DFT results

r2SCAN+rVV10 predicts that CaLaTe2 (P63/mmc, no. 194) has a wavelength (dip in reflectance) of 670 nm and a reflectance (dip in reflectance) of 15 %.

r²SCAN predicts that LuNi2B2C (I4/mmm, no. 139) has a wavelength (dip in reflectance) of 490 nm and a reflectance (dip in reflectance) of 46 %.

r²SCAN predicts that Fe5Cu (Cmmm) has a wavelength (dip in reflectance) of 410 nm and a reflectance (dip in reflectance) of 49 %.

r²SCAN gives CaLa2Ni2 (P4/mbm, no. 127) a wavelength (dip in reflectance) of 440 nm and a reflectance (dip in reflectance) of 51 %.

r²SCAN gives Sr3Au2In (P4/mmm, no. 123) a wavelength (dip in reflectance) of 440 nm and a reflectance (dip in reflectance) of 35 %.

r²SCAN gives Fe3Co5 (P4/mmm) a wavelength (dip in reflectance) of 450 nm and a reflectance (dip in reflectance) of 49 %.

r²SCAN predicts that KRh2SbAs (I4mm, no. 107) has a wavelength (dip in reflectance) of 400 nm and a reflectance (dip in reflectance) of 35 %.

r²SCAN predicts that Li2BaMg2Ge2 (R-3m) has a wavelength (dip in reflectance) of 520 nm and a reflectance (dip in reflectance) of 41 %.

r²SCAN gives Hf2Cu2Zn15 (R-3m, no. 166) a wavelength (dip in reflectance) of 490 nm and a reflectance (dip in reflectance) of 51 %.

r²SCAN gives Ba2ZnSn3 (Fmmm, no. 69) a wavelength (dip in reflectance) of 450 nm and a reflectance (dip in reflectance) of 41 %.

r²SCAN predicts that La2CuGa3 (Pmm2, no. 25) has a wavelength (dip in reflectance) of 560 nm and a reflectance (dip in reflectance) of 41 %.

r2SCAN+rVV10 gives Au2SiTe4 (I-42m, no. 121) a wavelength (dip in reflectance) of 530 nm and a reflectance (dip in reflectance) of 21 %.